Task: estimate the LAK on r2SCAN geometries result for an O atom (bonded to 1 In and 2 Ga; 3.45 Å from the defect) at interstitial H (charge -1; as a hydroxyl; nearest metals Zn at 2.4 Å, Zn at 2.5 Å, Zn at 2.6 Å, In at 3.3 Å and Ga at 3.4 Å) in amorphous InGaZnO₄ with a low mass density of 5.53 g cm⁻³ (remark: such values missed their lab check; a learned potential made the glass; it may ionize in a larger cell; metals trap two of the electrons, and in HSE06 such forms are almost never as stable as charge +1; includes a lasting rearrangement of the glass; the sign means little, as η is near 1).
Answer: ¹⁷O C_Q 4.15 MHz